We ran an optimally tuned hybrid (PBE-based) on ordered Sr0.5Ca0.5O (space group R-3m) and found that its tuned SR EXX fraction is 27.5 % and its spread Ω of the Wannier function used in the optimal tuning is 1.25 Å².